DFT results

With PET-MAD-S 1.6+D3(BJ) (machine-learned potential), we obtain for α-beryllium iodide a mean lattice thermal conductivity at 300 K of 1.781 W/(m K) and a mean lattice thermal conductivity at 300 K with a single isotope of each element of 1.781 W/(m K).
Calculations on NiPSe (P3m1, trigonal) with LDA yield a lowest optical phonon at the zone centre (negative if imaginary) of 126.1 cm⁻¹.
Calculations on HfZrMoN3 (P63mc) with r2SCAN yield a lattice constant a of 3.050 Å, a lattice constant c of 16.64 Å, a density of 10.10 g/cm³ and a mean distance to the nearest neighbour of 2.205 Å.
Calculations on TaSi (I41md) (on the lattice of TaAs) with r2SCAN (remark: without LO-TO splitting) yield a top optical phonon of 368 cm-1.
Calculations on Hf$_{2}$IrCo$_{3}$ (R$\bar{3}$m, rhombohedral) with r2SCAN (remark: doubtful: the cells may be in different spin or electronic states, so their differences needn't come from the stated change; without LO-TO splitting) yield a top optical phonon of 331 cm-1.
Calculations on SrHgSi (P6$_{3}$/mmc, hexagonal) with r2SCAN yield a lattice constant a of 4.489 Å, a lattice constant c of 8.994 Å, a density of 6.692 g/cm³, a mean distance to the nearest neighbour of 2.872 Å, a shortest distance from Hg to its first shell of neighbours of 2.592 Å and a longest distance from Hg to its first shell of neighbours of 2.592 Å.
With mBEEF, we obtain for sodium diselenide (NaSe) (Immm, orthorhombic) a density of states within about 0.2 eV of the Fermi level of 0.309 states/eV per atom and a mean Fermi velocity of 6.418 10⁵ m/s.
Calculations on ScIrCoIn (F-43m) with PBEsol (remark: without LO-TO splitting) yield a top optical phonon of 254 cm-1.
With PBEsol, we obtain for Rb$_{2}$SeCl$_{4}$IBr (I4mm, tetragonal) (remark: without LO-TO splitting) a top optical phonon of 264 cm-1.
With r2SCAN+rVV10, we obtain for IrCu3Al2 (Cmmm) a theoretical band gap of 0.00 eV.
Calculations on thortveitite (scandium disilicate) (-3% (100) biaxial strain) with r2SCAN yield a lowest optical phonon at the zone centre (negative if imaginary) of 133.9 cm⁻¹, a mean electronic relative permittivity of 3.366 and a long-wavelength refractive index (mean over directions) of 1.835. As measured, unstrained Sc2Si2O7 (thortveitite, C2/m) has a refractive index of 1.809 (single crystal, at 589 nm, greatest principal value).
With WC, we obtain for BaScGeF (P4/nmm, tetragonal) (+2% (110) biaxial strain) a volume of 25.3 Å³/atom.
With r2SCAN, we obtain for ordered Mg$_{0.5}$Zn$_{0.5}$Te (Pmc2$_{1}$, orthorhombic) a longest distance from Mg to its first shell of neighbours of 2.801 Å.
With SCAN+rVV10, we obtain for rhombohedral graphite (carbon) (R$\bar{3}$m, rhombohedral) (-2.4% (0001) biaxial strain) an energy relative to the unstrained cell of 43.98 meV/atom and a mean in-plane stress, positive in tension of -35.24 GPa.
With r2SCAN, we obtain for YScAg4 (C2/m) (+1% biaxial strain in the (010) plane) a longest distance from Y to its first shell of neighbours of 3.052 Å and a strain normal to the (010) plane of -1.221 %.
Calculations on RbLi2InBr5Cl (P1) with PBEsol yield an energy of formation of -1.49 eV/atom.
Calculations on Hf$_{2}$NbSe$_{6}$ (R$\bar{3}$, rhombohedral) with HSE06+D3(BJ) yield a volume of 22.2 Å³/atom.
Calculations on CsAuS2 (P4/mbm) (on the lattice of RbAuS2) with PBEsol yield a theoretical band gap of 0.85 eV.
Calculations on MgHgS2 (Pmmn) (on the lattice of MgCdS2) with HSE06 yield a theoretical band gap of 0.51 eV.
Calculations on SnSe (I4/m) with PBEsol yield a highest zone-centre vibration of the computed cell of 195.9 cm⁻¹.
Calculations on SmYO2Br2 (Imma) (-1% biaxial strain in the (001) plane) with rVV10 yield a largest spin moment on one atom of 4.939 μB.
With rVV10, we obtain for TiPtSSe$_{3}$ (P3m1, trigonal) an energy of formation of -0.78 eV/atom.
With PBEsol on HSE06 bands with spin–orbit coupling, we obtain for zinc-blende aluminum nitride (applied [110]–[001] shear of +1.12%) an electron mobility at 300 K (mean over directions) of 629.8 cm²/(V s) and a hole mobility at 300 K (mean over directions) of 35.37 cm²/(V s). Experimentally, unstrained AlN (P63mc) has an electron mobility of 426 cm²/(V s). Experimentally, unstrained AlN (wurtzite, P63mc) has a hole mobility of 14 cm²/(V s) (highest value).
With BEEF-vdW, we obtain for LaY$_{3}$O (P4/mmm, tetragonal) a density of states within about 0.4 eV of the Fermi level of 1.205 states/eV per atom, a shear modulus (Hill average) of 30.55 GPa, a Young's modulus (Hill average) of 77.96 GPa, a highest zone-centre vibration of the computed cell of 273.0 cm⁻¹, a Poisson's ratio (Hill average) of 0.276 and a longitudinal speed of sound in a polycrystal of 4.260 km/s.